Calculated properties

When Ag3Zn4Ga (P-6m2) is calculated with r2SCAN, from the Fermi surface, the mean intraband plasma frequency is 7.49 eV.

We ran r2SCAN+rVV10, from the Fermi surface on TlIn3F6 (P4/mmm) and found that its mean intraband plasma frequency is 2.26 eV.

When A15 W3Si (Pm-3n) is calculated with r2SCAN, from the Fermi surface, the mean intraband plasma frequency is 6.02 eV.

When TaCr2 (Fd-3m) is calculated with r2SCAN+rVV10, from the Fermi surface, the mean intraband plasma frequency is 4.18 eV.

When ordered Zr0.5Ti0.5 (P-6m2) is calculated with r2SCAN, from the Fermi surface, the mean intraband plasma frequency is 2.74 eV.

When NdNiSb2 (P4/nmm) is calculated with r2SCAN, from the Fermi surface, the mean intraband plasma frequency is 3.72 eV.

When Mg2AlC (R-3m) is calculated with r2SCAN, from the Fermi surface, the mean intraband plasma frequency is 4.50 eV.

We ran r2SCAN+rVV10, from the Fermi surface on LiAuIn2 (Fm-3m) and found that its mean intraband plasma frequency is 7.45 eV.

We ran r2SCAN, from the Fermi surface on Ni2TiTe2 (Pmma) and found that its mean intraband plasma frequency is 2.62 eV.

When Ga2GeAs (P-4m2) is calculated with r2SCAN, from the Fermi surface, the mean intraband plasma frequency is 4.44 eV.

We ran r2SCAN+rVV10, from the Fermi surface on CuCd (Pm-3m) and found that its mean intraband plasma frequency is 9.50 eV.

When fluorite-type AuGa2 is calculated with r2SCAN, from the Fermi surface, the mean intraband plasma frequency is 7.81 eV.

When Cu4Be3Zn (P4/mmm) is calculated with r2SCAN, from the Fermi surface, the mean intraband plasma frequency is 8.86 eV.

We ran r2SCAN, from the Fermi surface on MoCoB (Pnma) and found that its mean intraband plasma frequency is 1.94 eV.

When 1T-ZrTe2 (P-3m1) is calculated with r2SCAN, from the Fermi surface, the mean intraband plasma frequency is 1.25 eV.

We ran r2SCAN+rVV10, from the Fermi surface on CaZr3S6 (C2/m) and found that its mean intraband plasma frequency is 3.49 eV.

We ran r2SCAN+rVV10, from the Fermi surface on Y4BiTe4 (P-3m1) and found that its mean intraband plasma frequency is 2.23 eV.

When Ca2Ta2O6F (Fd-3m) is calculated with r2SCAN+rVV10, from the Fermi surface, the mean intraband plasma frequency is 0.58 eV.

When half-Heusler TiPdSb is calculated with r2SCAN, from the Fermi surface, the mean intraband plasma frequency is 1.26 eV.

When Sn3Sb4 (R-3m) is calculated with r2SCAN, from the Fermi surface, the mean intraband plasma frequency is 4.48 eV.

We ran r2SCAN+rVV10, from the Fermi surface on Ag2HgZn2 (I4/mmm) and found that its mean intraband plasma frequency is 8.51 eV.

We ran r2SCAN, from the Fermi surface on ordered AuCd0.75Zn0.25 (Pmma) and found that its mean intraband plasma frequency is 8.02 eV.

When Cu3ZnGa3 (R-3m) is calculated with r2SCAN, from the Fermi surface, the mean intraband plasma frequency is 6.45 eV.

When MgBeSi (P63/mmc) is calculated with r2SCAN, from the Fermi surface, the mean intraband plasma frequency is 3.26 eV.